Computed values

Hf3GeO8 [Cmmm] by r2SCAN (remark: doubtful) → average electron effective mass 0.52 m_0
Ag2MgSnS4 [I-42m] by r2SCAN → average electron effective mass 0.20 m_0
Tl2Rb2TeSe [C2/c, monoclinic], keeping the Cs2Rb2TeSe lattice by r2SCAN → average electron effective mass 0.50 m_0
LiHfRhGe [F-43m, cubic] by PBEsol → average electron effective mass 0.56 m_0
LiNiO6I [P312, trigonal] by TASK → average electron effective mass 2.62 m_0
C8H6N2S6 [P21/c, monoclinic], under an applied pressure of 1.5 GPa by rVV10 → average electron effective mass 0.44 m_0
Mg6Te5Se [C2/m, monoclinic], +3.6% [001]/[010] shear strain by r²SCAN-L → average electron effective mass 0.25 m_0
scheelite-type YVO4, ε_[001] = -1.5%, uniaxial by TM (remark: doubtful) → average electron effective mass 3.13 m_0
C18H4I4N4S4 [P-1, triclinic], under an applied pressure of 4 GPa by MS1 (remark: doubtful) → average electron effective mass 0.91 m_0
Sc3IrO6 [R-3, rhombohedral], (0001) biaxial strain, ε∥ = +1%, ε⊥ = 0 by r2SCAN (remark: doubtful) → average electron effective mass 2.54 m_0
BeOsSi [I4mm] by PBEsol → average electron effective mass 0.52 m_0
C4Cl2F6Te [C2/c, monoclinic] by r²SCAN+D3(BJ) (remark: doubtful) → average electron effective mass 3.89 m_0
C28H12F4N4O2S2 [P-1, triclinic], under an applied pressure of 1 GPa by r²SCAN+D3(BJ) (remark: doubtful: the cell isn't fully relaxed) → average electron effective mass 1.59 m_0
Pb5S3SeTe [R3m, rhombohedral] by PBEsol (remark: doubtful: the gap is so narrow that the bands may be inverted) → average electron effective mass 0.12 m_0
CH7N7O4 [Pc, monoclinic], (001) biaxial strain, ε∥ = -3%, ε⊥ = 0 by LDA → average electron effective mass 5.31 m_0
andalusite (Al2SiO5), +3.6% [100]/[001] shear strain by r2SCAN (remark: doubtful: the differences between the cells may be largely numerical noise or rounding) → average electron effective mass 0.46 m_0